First-principles data

We ran r2SCAN+rVV10 on TlScSe2 [R-3m, no. 166] and found that its ΔEf is -1.46 eV atom⁻¹. We ran an estimate of Ce³⁺'s light (r2SCAN+U ΔSCF and a learned potential's force constants) on SrGeO3 [P-1] and found that its estimated Stokes shift of the Ce³⁺ emission is 0.40 eV and its est. emission FWHM per band (Ce³⁺ doublet, 300 K) is 258 meV. When the (1 0 1) facet of MoZn4In7Sn4P15Cl [P1, no. 1] is calculated with r2SCAN (remark: may be polar), the γ_surf is 0.67 J/m2. We ran r2SCAN on Ba2Pt3Ag8Cd6 [R-3m] and found that its shear modulus is 27 GPa and its elastic modulus is 72 GPa. We ran r2SCAN on Ga11ZrO18 [Cm, no. 8] and found that its D_calc is 5.77 g/cm³, its decomposition energy ΔEd (compound minus competing phases) is 72 meV per atom, its E_coh is 5.09 eV atom⁻¹ and its density of states at the Fermi energy is 0.05 per eV per atom. When NaHgCl3 [Pnma, no. 62] is calculated with r2SCAN+rVV10, the ΔEf is -1.32 eV atom⁻¹. When NbNi6IrPt3ZnAl8 [Imm2, no. 44] is calculated with PBEsol, the B0 is 193 GPa. We ran the study of a defect (r2SCAN, against HSE06's band edges) on the Be_Al defect in CsRbTlAlS4 [C2/c, no. 15] and found that its dopant E_form (mid-gap Fermi level) is 0.75 eV.